Calculated properties

Q: What does r²SCAN+rVV10 give for polar Pca2₁ Hf₀.₅Zr₀.₅O₂ with cation-site fractions of 6.25% Sr and 6.25% W (stress-free, one quasi-random Hf14Zr14Sr2W2O64 cell)?
A: The effective coordination number of Sr is 6.8, the mean bond length of Sr is 2.389 Å, the effective coordination number of Hf is 6.6, the mean bond length of Hf is 2.129 Å, the effective coordination number of Zr is 6.6 and the mean bond length of Zr is 2.143 Å.